* Fe2PdNi9 (P4/mmm), Au substituting for Ni (site 3 of 4), 1 in 36: DFT (r2SCAN) N(E) within ~0.4 eV of EF 0.788 states/eV per atom, spin polarization near the Fermi level -63.73 %, total magnetic moment per cell 51.05 μB, maximum site-projected spin moment 3.195 μB
* BiCu2Pd9 (P4/mmm), Ni on the Pd site (NiPd) (site 2 of 4), 1 out of 18: r²SCAN+rVV10 N(E) within ~0.4 eV of EF 0.715 states/eV per atom, spin polarization near the Fermi level -9.32 %, total magnetic moment per cell 2.466 μB, maximum site-projected spin moment 1.174 μB